PBEsol predicts that trigonal Zn2Pb2S3Te [P3m1, No. 156] has a ΔHf of -0.42 eV per atom.

PBEsol gives cubic Co4NbTa3Ge4 [P-43m, No. 215] a ΔHf of -0.56 eV per atom.

PBEsol gives rhombohedral In4HgSb4Se [R3m, No. 160] a ΔHf of -0.11 eV per atom.

r²SCAN gives tetragonal NbLiO3 [P4mm, No. 99] a ΔHf of -2.77 eV per atom. Experiment gives NbLiO3 (R3c) a formation enthalpy of -2.774 eV/atom.

r²SCAN gives HfWN [P31m] a ΔHf of -0.83 eV per atom.

SevenNet-0 (machine-learned potential) gives Tl2PbI3Cl [Cm] (remark: doubtful: it relaxed to a cell whose proportions differ from the given one's by over 8%) a ΔHf of -0.89 eV per atom.

r²SCAN predicts that triclinic ordered TaAs0.75P1.25 [P1, No. 1] has a ΔHf of -0.65 eV per atom.

SevenNet-0 (machine-learned potential) predicts that rhombohedral In4BAs4Sb [R3m, No. 160] has a ΔHf of 0.07 eV per atom.

LDA gives tetragonal InPt6Sc [P4/mmm, No. 123] a ΔHf of -0.75 eV per atom.

PBEsol predicts that trigonal VTi2HfN4 [P3m1, No. 156] has a ΔHf of -1.60 eV per atom.

LDA predicts that trigonal Mn2SrSb2 [P-3m1, No. 164] (remark: not the ground state; doubtful) has a ΔHf of -0.03 eV per atom.

r²SCAN+SOC gives trigonal Zn2PdY3 [P-3m1, No. 164] a ΔHf of -0.57 eV per atom.

r²SCAN gives orthorhombic ordered BeSe0.5S0.5 [Imma, No. 74] (remark: doubtful: it includes the strain energy of another functional's geometry) a ΔHf of -0.92 eV per atom.

r²SCAN+D3(BJ)+SOC predicts that rhombohedral Ga3RuMg2 [R-3m, No. 166] has a ΔHf of -0.34 eV per atom.

HSE06 gives orthorhombic Zn3Pd3Sc4Mg2 [Imm2, No. 44] (remark: doubtful: it includes the strain energy of another functional's geometry) a ΔHf of -0.65 eV per atom.

BLYP gives tetragonal Al5PtTi [P4/mmm, No. 123] (remark: doubtful: it includes the strain energy of another functional's geometry) a ΔHf of -0.56 eV per atom.

PET-OMAD-S (machine-learned potential) predicts that rhombohedral Be4HgSSe4 [R3m, No. 160] has a ΔHf of -0.66 eV per atom.

OFR2 predicts that hexagonal MoSc2B6 [P6/mmm, No. 191] has a ΔHf of -0.82 eV per atom.

PET-MAD-S 1.6 (machine-learned potential) predicts that orthorhombic ordered AlP0.25As0.75 [Pmm2, No. 25] has a ΔHf of -0.64 eV per atom.

MACE-MPA-0 (machine-learned potential) predicts that triclinic Ni3Pt3Co3WMn2 [P-1, No. 2] has a ΔHf of -0.17 eV per atom.

r²SCAN gives hexagonal InZr4B2Se [P-6m2, No. 187] a ΔHf of -0.89 eV per atom.

PBEsol gives tetragonal Ni2CoAl3 [P4/mmm, No. 123] a ΔHf of -0.65 eV per atom.

PET-OMAD-S (machine-learned potential) gives cubic RhTi3 [Pm-3n, No. 223] a ΔHf of -0.45 eV per atom.

PET-MAD-S 1.6 (machine-learned potential) gives cubic ZrPbF6 [Fm-3m, No. 225] a ΔHf of -3.49 eV per atom.